Simulation summary

the 180° domain wall on (100) in polar orthorhombic (Pca21) Hf0.5Zr0.5O2, with the tetragonal pattern reversed and the polar layers in register, cations ordered in planes that alternate along c, at -1% biaxial strain across the polar axis by LDA on r2SCAN+rVV10 geometries (remark: not checked against measurements; the cell's two walls differ; the functionals may have ended in unlike forms of the wall) -> domain wall formation energy (DWE) 222.4 mJ/m²
(11-20) 180° domain wall in R3c LiTaO3, the Y wall, at +3% biaxial strain across the polar axis by PBEsol (remark: not checked against measurements) -> domain wall formation energy (DWE) 56.7 mJ/m², Peierls energy barrier for one-step translation of the whole domain wall 14.2 mJ/m², ΔP between the adjacent domains 107.3 μC/cm²